Simulation summary

With r2SCAN meta-GGA, we obtain for hexagonal Sr$_3$Y$_2$Si$_3$ (P6$_3$/mcm) a density of 3.70 g/cm³, an energy above competing phases of 137 meV/atom, a cohesive energy of 3.94 eV/atom and a states at Fermi level of 0.12 per eV per atom.